Calculated properties

B3LYP run on MgCu2SiSe4 in Pmn21, +4.5% shear strain between [010] and [100] finished: calculated smallest direct gap = 2.433 eV
PET-MAD-S 1.6 (machine-learned potential) run on CsRbTeF6 in P3 finished: formation energy = -2.67 eV/atom
DFT-HSE06 run on HfTaNbC₂ in Imm2 finished: lowest optical phonon at the zone centre (negative if imaginary) = 127.7 cm⁻¹
PET-OMAD-S+D3(BJ) (machine-learned potential) run on BeZn₄S₄Se in R3m finished: elastic constant C44 = 29.22 GPa, Poisson's ratio (Hill average) = 0.313, longitudinal speed of sound in a polycrystal = 5.420 km/s, transverse speed of sound in a polycrystal = 2.827 km/s, elastic Debye temperature = 357.4 K